Crystal, Symmetry, Method, Result, measured
Rb₅TaCu₂P₄, "Pc, no. 7", r2SCAN, ΔHf -0.5 eV/atom, -
alpha-Mg2P2O7, P21/c, r2SCAN, static dielectric constant 7, "static permittivity 6.1 (α, ceramic, microwave frequency)"
CaLa₃Bi₃Te, "Pm3̄m, no. 221", r2SCAN, ΔHf -1.4 eV/atom, -
BaZr₂SnO₆, "R3m, no. 160", r2SCAN+rVV10, ΔHf -3.2 eV/atom, -
BaPbO3, Imma, r2SCAN, ΔHf -1.9 eV/atom, -
MnNiAsP, P3m1, r2SCAN, root mean square Fermi velocity 5.30 10⁵ m/s, -
Sc₂S₃, "Fddd, no. 70", "self-consistent phonons (a learned potential corrected by r2SCAN, on DFT's structure as the potential relaxed it when warm)", volume at 300 K from SCPH with an r2SCAN-corrected machine-learned potential 21.59 Å3/atom; SCPH anharmonicity parameter σ at T = 300 K with an interatomic potential corrected to the r2SCAN level 0.21, -
Ta₂TcSbS₆, "Amm2, no. 38", optB86b-vdW, calculated density 6.66 g/cm^3; signed distance to the hull of all other phases (positive above) 27 meV atom⁻¹; Fermi-level density of states 0.32 per eV per atom, -
CaZn₂, "P6₃/mmc, no. 194", r2SCAN, solar absorptance αs (flat surface) 30 %; −Re(ε)/Im(ε) at a wavelength of 300 nm 0.39; R(300 nm) 44 %; luminous transmittance in daylight (10 nm film) 24 %; polarised reflectance contrast ΔR at 300 nm 7 points, -
YIr₃BeSi, "P6̄m2, no. 187", r2SCAN, calculated density 12.72 g/cm^3; signed distance to the hull of all other phases (positive above) 27 meV atom⁻¹; cohesive energy 6.57 eV/atom; Fermi-level density of states 0.40 per eV per atom, -
Zr5Pb3P, P63/mcm, r2SCAN, ΔHf -0.7 eV/atom, -
2H-SiC, P63mc, r2SCAN, "maximum thickness-extensional electromechanical coupling k_t² 0.2 %; piezoelectric charge coefficient d33 along the direction of its maximum 0.6 pC/N; highest longitudinal piezoelectric stress constant 0.33 C m⁻²; largest transverse piezoelectric stress coefficient e31,f of a film clamped in plane 0.16 C m⁻²; maximum longitudinal piezoelectric voltage coefficient 6.4 mV m/N; highest thin-film figure of merit for energy harvesting (e31,f²/ε) 0.3 GPa", -